Crystal, Symmetry, System, Method, EA [eV]
trigonal Fe1 O6 Ru1 Sr1, P312, "(11-20) face, slab thickness = 10.1 Å", HSE06, 5.23